Computed values

| Formula | System | Method | Remark | Result |
|---|---|---|---|---|
| neutral F atom interacting with a neutral Al atom in vacuum | lowest electronic state found, head-on collision, vs. center-of-mass energy | scalar-relativistic r2SCAN | not checked against measurements | r$_{min}$ at 1000 eV 0.3226 Å; r$_{min}$ at 3000 eV 0.1917 Å |
| neutral N atom interacting with a neutral Os atom in vacuum | lowest electronic state found, head-on collision, vs. center-of-mass energy | scalar-relativistic ωB97M-V | not checked against measurements | r$_{min}$ at 300 eV 0.663 Å; r$_{min}$ at 1000 eV 0.4638 Å; r$_{min}$ at 3000 eV 0.3129 Å |
| neutral Rb atom interacting with a neutral Rh atom in vacuum | lowest electronic state found, head-on collision, vs. center-of-mass energy | scalar-relativistic ωB97M-V | not checked against measurements | r$_{min}$ at 1000 eV 0.659 Å; r$_{min}$ at 3000 eV 0.469 Å |
| neutral Kr atom interacting with a neutral Xe atom in vacuum | lowest electronic state found, head-on collision, vs. center-of-mass energy | scalar-relativistic Hartree-Fock | the same calculation in r2SCAN missed its lab check on noble gases' repulsion below 80 eV | r$_{min}$ at 1000 eV 0.699 Å; r$_{min}$ at 3000 eV 0.4883 Å |
| neutral Br atom interacting with a neutral Tl atom in vacuum | lowest electronic state found, head-on collision, vs. center-of-mass energy | scalar-relativistic r2SCAN | not checked against measurements; lacks spin-orbit coupling, which matters here | r$_{min}$ at 1 eV 1.940 Å; r$_{min}$ at 3 eV 1.867 Å; r$_{min}$ at 10 eV 1.703 Å; r$_{min}$ at 30 eV 1.481 Å; r$_{min}$ at 100 eV 1.201 Å |
| neutral Cs atom interacting with a neutral W atom in vacuum | lowest electronic state found, head-on collision, vs. center-of-mass energy | scalar-relativistic LDA | not checked against measurements; lacks spin-orbit coupling, which matters here | r$_{min}$ at 1 eV 2.189 Å; r$_{min}$ at 3 eV 2.044 Å; r$_{min}$ at 10 eV 1.811 Å; r$_{min}$ at 30 eV 1.566 Å; r$_{min}$ at 100 eV 1.274 Å |
| neutral Se atom interacting with a neutral Ba atom in vacuum | lowest electronic state found, head-on collision, vs. center-of-mass energy | scalar-relativistic ωB97M-V | not checked against measurements | r$_{min}$ at 1000 eV 0.684 Å; r$_{min}$ at 3000 eV 0.4805 Å |
| neutral Ti atom interacting with a neutral Br atom in vacuum | lowest electronic state found, head-on collision, vs. center-of-mass energy | scalar-relativistic CCSD(T) | not checked against measurements | r$_{min}$ at 1 eV 1.779 Å; r$_{min}$ at 3 eV 1.706 Å; r$_{min}$ at 10 eV 1.547 Å; r$_{min}$ at 30 eV 1.328 Å; r$_{min}$ at 100 eV 1.045 Å; r$_{min}$ at 300 eV 0.795 Å |
| neutral Ne atom interacting with a neutral Rh atom in vacuum | lowest electronic state found, head-on collision, vs. center-of-mass energy | scalar-relativistic ωB97M-V | not checked against measurements | r$_{min}$ at 1 eV 1.912 Å; r$_{min}$ at 3 eV 1.681 Å; r$_{min}$ at 10 eV 1.426 Å; r$_{min}$ at 30 eV 1.190 Å; r$_{min}$ at 100 eV 0.922 Å; r$_{min}$ at 300 eV 0.688 Å |
| neutral C atom interacting with a neutral Y atom in vacuum | lowest electronic state found, head-on collision, vs. center-of-mass energy | scalar-relativistic MP2 | not checked against measurements | r$_{min}$ at 1 eV 1.426 Å; r$_{min}$ at 3 eV 1.361 Å; r$_{min}$ at 10 eV 1.221 Å; r$_{min}$ at 30 eV 1.044 Å; r$_{min}$ at 100 eV 0.818 Å; r$_{min}$ at 300 eV 0.603 Å |
| neutral C atom interacting with a neutral S atom in vacuum | lowest electronic state found, head-on collision, vs. center-of-mass energy | scalar-relativistic r2SCAN | not checked against measurements; the basis may hold a barely bound electron too tightly | r$_{min}$ at 3000 eV 0.1728 Å |
| an isolated pair of neutral Ga and Y atoms | lowest electronic state found, head-on collision, by centre-of-mass energy | scalar-relativistic Hartree-Fock | not checked against measurements | r$_{min}$ at 1 eV 2.226 Å; r$_{min}$ at 3 eV 2.034 Å; r$_{min}$ at 10 eV 1.719 Å; r$_{min}$ at 30 eV 1.405 Å; r$_{min}$ at 100 eV 1.089 Å; r$_{min}$ at 300 eV 0.830 Å |
| neutral Zr atom interacting with a neutral Bi atom in vacuum | lowest electronic state found, head-on collision, vs. center-of-mass energy | scalar-relativistic Hartree-Fock | not checked against measurements; lacks spin-orbit coupling, which matters here | r$_{min}$ at 3 eV 2.201 Å; r$_{min}$ at 10 eV 1.912 Å; r$_{min}$ at 30 eV 1.622 Å; r$_{min}$ at 100 eV 1.287 Å; r$_{min}$ at 300 eV 1.004 Å |
| neutral Ne atom interacting with a neutral Os atom in vacuum | lowest electronic state found, head-on collision, vs. center-of-mass energy | scalar-relativistic r2SCAN | not checked against measurements | r$_{min}$ at 300 eV 0.725 Å; r$_{min}$ at 1000 eV 0.517 Å; r$_{min}$ at 3000 eV 0.3542 Å |
| neutral Ge atom interacting with a neutral Tl atom in vacuum | lowest electronic state found, head-on collision, vs. center-of-mass energy | scalar-relativistic LDA | not checked against measurements | r$_{min}$ at 300 eV 0.929 Å; r$_{min}$ at 1000 eV 0.686 Å; r$_{min}$ at 3000 eV 0.505 Å |
| neutral F atom interacting with a neutral K atom in vacuum | lowest electronic state found, head-on collision, vs. center-of-mass energy | scalar-relativistic PBE0 | not checked against measurements | r$_{min}$ at 1 eV 1.476 Å; r$_{min}$ at 3 eV 1.410 Å; r$_{min}$ at 10 eV 1.248 Å; r$_{min}$ at 30 eV 1.009 Å; r$_{min}$ at 100 eV 0.766 Å; r$_{min}$ at 300 eV 0.574 Å |
| neutral Mg atom interacting with a neutral Si atom in vacuum | lowest electronic state found, head-on collision, vs. center-of-mass energy | scalar-relativistic ωB97M-V | not checked against measurements | r$_{min}$ at 1000 eV 0.366 Å; r$_{min}$ at 3000 eV 0.2251 Å |
| neutral Y atom interacting with a neutral Nb atom in vacuum | lowest electronic state found, head-on collision, vs. center-of-mass energy | scalar-relativistic LDA | not checked against measurements | r$_{min}$ at 1000 eV 0.650 Å; r$_{min}$ at 3000 eV 0.4653 Å |
| neutral Sc atom interacting with a neutral W atom in vacuum | lowest electronic state found, head-on collision, vs. center-of-mass energy | scalar-relativistic CCSD(T) | not checked against measurements; lacks spin-orbit coupling, which matters here | r$_{min}$ at 10 eV 1.497 Å; r$_{min}$ at 30 eV 1.305 Å; r$_{min}$ at 100 eV 1.060 Å |
| an isolated pair of neutral Se and Hg atoms | lowest electronic state found, head-on collision, by centre-of-mass energy | scalar-relativistic MP2 | not checked against measurements | r$_{min}$ at 1000 eV 0.698 Å; r$_{min}$ at 3000 eV 0.511 Å |
| neutral Sb atom interacting with a neutral Ir atom in vacuum | lowest electronic state found, head-on collision, vs. center-of-mass energy | scalar-relativistic LDA | not checked against measurements; lacks spin-orbit coupling, which matters here | r$_{min}$ at 1 eV 1.820 Å; r$_{min}$ at 3 eV 1.772 Å; r$_{min}$ at 10 eV 1.662 Å; r$_{min}$ at 30 eV 1.493 Å; r$_{min}$ at 100 eV 1.250 Å; r$_{min}$ at 300 eV 1.004 Å |
| neutral F atom interacting with a neutral Sb atom in vacuum | lowest electronic state found, head-on collision, vs. center-of-mass energy | scalar-relativistic LDA | not checked against measurements | r$_{min}$ at 1000 eV 0.4842 Å; r$_{min}$ at 3000 eV 0.3166 Å |
| neutral P atom interacting with a neutral Ar atom in vacuum | lowest electronic state found, head-on collision, vs. center-of-mass energy | scalar-relativistic MP2 | not checked against measurements | r$_{min}$ at 1 eV 2.469 Å; r$_{min}$ at 3 eV 1.973 Å; r$_{min}$ at 10 eV 1.520 Å; r$_{min}$ at 30 eV 1.240 Å; r$_{min}$ at 100 eV 0.955 Å; r$_{min}$ at 300 eV 0.669 Å |
| neutral Be atom interacting with a neutral B atom in vacuum | lowest electronic state found, head-on collision, vs. center-of-mass energy | scalar-relativistic ωB97M-V | not checked against measurements | r$_{min}$ at 1000 eV 0.1446 Å; r$_{min}$ at 3000 eV 0.0666 Å |